Within PBEsol+SOC, FeGeIrRh (F$\bar{4}$3m, no. 216) is found to have a net spin moment of 0.87 μB per atom.